Computed values

We ran r²SCAN on tetragonal ordered Mg0.2Zn0.8O in I-4, tetragonal and found that its lowest ω_opt(Γ) (< 0 if imaginary) is 135.4 cm⁻¹, its one-third of the trace of the high-frequency dielectric tensor is 3.952 and its isotropically averaged refractive index n(λ → ∞) is 1.988.
We ran PBEsol on orthorhombic NiCoAl in Cmcm, orthorhombic and found that its mean atomic volume is 11.3 Å³ per atom.
We ran r²SCAN on tetragonal ordered W0.5Mo0.5Ru in I4/mmm, tetragonal and found that its ρλ perpendicular to the c-axis is 4.274 10⁻¹⁶ Ω m² and its ρ_0 × λ (∥ c) is 5.606 10⁻¹⁶ Ω m².
We ran PET-MAD-S 1.6 (machine-learned potential) on triclinic RbSnInF6 in P1, triclinic (remark: doubtful; without LO-TO splitting) and found that its highest optical phonon frequency at Γ is 530 cm⁻¹.
We ran LDA on orthorhombic RuSi in Pnma, orthorhombic and found that its density of states within about 0.2 eV of the Fermi energy is 0.635 states/eV per atom and its E − E(CsCl-type) is 97.17 meV atom⁻¹.
When tetragonal VCu2Zn in P4/mmm, tetragonal is calculated with MACE-MPA-0 (machine-learned potential), the polycrystalline shear modulus in the Voigt-Reuss-Hill approximation is 36.93 GPa, the E_Hill is 101.3 GPa, the C11 is 221.8 GPa, the C12 is 51.22 GPa, the C13 is 115.1 GPa and the C33 is 182.3 GPa.
When BaTiV2O8 in C2/m is calculated with r²SCAN, the electron band mass is 1.12 m_e.
When rhombohedral MnSiO3 in R-3, rhombohedral (-0.8% (0001) biaxial strain) is calculated with HSE06 (remark: without LO-TO splitting), the highest optical phonon frequency at Γ is 809 cm⁻¹.
We ran r²SCAN on cubic NaCsTe in F-43m, cubic and found that its electron band mass is 0.30 m_e.
We ran PET-MAD-S 1.6 (machine-learned potential) on monoclinic IrSiS in P2_1/c, monoclinic (remark: without LO-TO splitting) and found that its highest optical phonon frequency at Γ is 490 cm⁻¹.
We ran MACE-MPA-0 (machine-learned potential) on tetragonal CaRuCoAs2 in I-4m2, tetragonal (remark: doubtful: it relaxed to a cell whose proportions differ from the given one's by over 8%) and found that its formation energy is -0.61 eV atom⁻¹.
When tetragonal ordered Mg0.25Cd0.5Hg0.25Se in I-42m, tetragonal is calculated with r²SCAN, the computed minimum direct band gap is 1.123 eV.
We ran r²SCAN on monoclinic PdPt3S4 in C2/m, monoclinic and found that its formation energy is -0.20 eV atom⁻¹.
When Ge4Si3C in Pm (-3.6% biaxial strain in the (100) plane, other dimensions held) is calculated with HSE12, the computed band gap E_g is 0.00 eV.
We ran GAM on ZrNi2Si2 in I4/mmm and found that its density of states within about 0.2 eV of the Fermi energy is 0.608 states/eV per atom.
We ran HISS on WIrTiAl in F-43m (on the lattice of NbIrTiAl) and found that its lowest ω_opt(Γ) (< 0 if imaginary) is 67.87 cm⁻¹.
When trigonal ScNi2P2 in P-3m1, trigonal is calculated with vdW-DF3-opt2, the mean atomic volume is 14.3 Å³ per atom.
When AlB4N5 in I-4 (at 6 GPa) is calculated with HSE06, the computed minimum direct band gap is 6.181 eV.
We ran LDA on ScInN2 in P2/m and found that its mean atomic volume is 11.5 Å³ per atom.
When Hf4RhIn in P4/mmm (-1.2% biaxial strain in the (001) plane) is calculated with HSE06, the mean atomic volume is 20.5 Å³ per atom.
When monoclinic NaAg3Br3I in Cm, monoclinic is calculated with r2SCAN+D3(BJ)-ATM (remark: doubtful: it includes the strain energy of another functional's geometry), the formation energy is -0.82 eV atom⁻¹.
We ran r2SCAN+SOC on Ag2Pt5 in I4/mmm and found that its mean atomic volume is 15.8 Å³ per atom.
We ran HSE12 on trigonal GeSi2 in P-3m1, trigonal (biaxially strained by +3% in the (0001) plane, cell otherwise fixed) and found that its computed minimum direct band gap is 1.527 eV.
When cubic Sc2IrCu in Fm-3m, cubic (+0.8% (110) biaxial strain) is calculated with PBEsol, the mean atomic volume is 16.5 Å³ per atom.
We ran LDA on orthorhombic CaInAlS4 in Cmcm, orthorhombic and found that its electron band mass is 0.26 m_e.
We ran HSEsol on tetragonal Cs2SrMnI2Br4 in I4/mmm, tetragonal and found that its mean atomic volume is 38.1 Å³ per atom.
We ran r²SCAN on monoclinic PbNb2O6 in C2/m, monoclinic and found that its Debye temperature from elastic constants is 367.2 K.
When trigonal InGa4AlAs6 in P3m1, trigonal is calculated with r²SCAN, the lowest ω_opt(Γ) (< 0 if imaginary) is 35.32 cm⁻¹, the orientation-averaged phonon thermal conductivity at 300 K is 21.28 W m⁻¹ K⁻¹, the in-plane (⊥ c) lattice thermal conductivity at 300 K is 25.21 W m⁻¹ K⁻¹ and the average κ_L at 300 K (isotopically pure) is 21.58 W m⁻¹ K⁻¹.
We ran PBEsol on CaScCu2Sn2 in P-3m1 and found that its C33 is 76.34 GPa, its C44 is 34.25 GPa, its ν_H is 0.247, its polycrystalline longitudinal sound velocity is 4.450 km s⁻¹, its S-wave velocity of the polycrystalline material is 2.580 km s⁻¹ and its Debye temperature from elastic constants is 311.7 K.
When tetragonal PbGe7 in I-42m, tetragonal is calculated with PET-OMAD-S (machine-learned potential), the lowest ω_opt(Γ) (< 0 if imaginary) is 51.02 cm⁻¹.
We ran r²SCAN on HgAl4As4S in R3m and found that its hole effective mass (harmonic mean over directions) is 0.267 m_e.
When trigonal BaLaNi2As2 in P-3m1, trigonal is calculated with PET-OMat-S (machine-learned potential), the compression modulus is 74 GPa.